formula; space group; system; method; result
C₁₂H₁₀Dy₂O₁₆; P1̄; O-site vacancy, chemical potentials from equilibrium with the compound's decomposition products, position 2i, (x, y, z) = (0.02, 0.82, 0.51); r2SCAN+rVV10 with HSE06 band edges; formation energy with the Fermi level at midgap 1.54 eV
La₇Mo₇O₃₀; R3̄; (101̄0) surface plane, 2 O (out of 5 O) termination above 2 O (out of 3 O), La (out of LaO), LaO, Mo, Mo (out of MoO), O, O (out of MoO), O (out of LaO), O, O (out of 3 O), 2 O, 3 O (out of 5 O) and LaMo; r2SCAN+U; average surface stress (fxx + fyy)/2 (positive in tension) 0.8 N/m
CoPtTe₄; C2/m; -; r2SCAN+rVV10; "exfoliation energy per unit area 36.6 meV Å⁻²; energy cost per atom of exfoliating a layer 163 meV per atom; interlayer binding energy for an energetically more favourable stacking 37.2 meV Å⁻²; monolayer density of states at the Fermi level 0.31 per eV per atom; work function W of the 2D sheet 5.10 eV"
CeCr2Si2C; P4/mmm; (001) surface, ending in Si over Cr2C; DFT (r2SCAN); work function Φ 4.66 eV
FeC₆H₂O₄N₂·2H₂O; P1̄; (110) surface plane, O termination above 2 H, from the bulk band edges; hybrid DFT (HSE06); conduction band minimum below the vacuum level 4.64 eV
NaAuBr₄; P2₁/c; -; hybrid DFT (HSE06); theoretical monolayer band gap 2.39 eV
alpha-quartz SiO2; P3221; N on O's site next to N on O's site; DFT (r2SCAN); "E(d = 3.56 Å) − E(nearest pair) for q = -2 (lowest found) -0.14 eV; E(d = 3.58 Å) − E(nearest pair) for q = -2 (lowest found) -0.12 eV"
K3(CO3)F; R-3c; (10-14) surface, ending in K over O; DFT (r2SCAN); perpendicular relaxation of the outermost potassium atoms away from the slab's central plane -0.21 Å
Zr₀.₉₅Sn₀.₀₅O₂; P2₁/c; random alloy; hybrid DFT (HSE06); Ec(k ≈ (0.45, 0, 0.14)) − E_VBM 5.10 eV
AgCuAl₂S₄; I4̄2m; (001) surface plane, Cu (out of AgCu) termination above 2 S, from the bulk band edges; hybrid DFT (HSE06); conduction band minimum below the vacuum level 3.07 eV
AgBi₂Se₃Cl; P2₁/m; Se-on-Cl antisite defect; r2SCAN+rVV10 with HSE06 band edges; "(0/−) defect level above the top of the valence band 0.00 eV; (0/−) defect level below the bottom of the conduction band 1.10 eV"
CdZn4Se4S; Imm2; (010) surface, ending in Zn over Se, Se, Zn and CdS, from the bulk band edges; hybrid DFT (HSE06); conduction band minimum below the vacuum level 4.04 eV